With PBEsol, we obtain for a neutral native Sb interstitial in In2AsSb [No. 156] (pure-element reservoirs, 36-atom supercell) (remark: doubtful) a defect formation enthalpy ΔHf of 2.1 eV.